DFT-PBEsol gives RbCrI3 in C2/m a calculated bandgap of 0.0 eV. PBEsol+DMFT gives MgAg₂MnO₄ in P2/m, #10 a largest paramagnetic-state d-shell local moment at long times of 2.994 Bohr magnetons and a largest instantaneous d-electron local moment of 3.183 Bohr magnetons.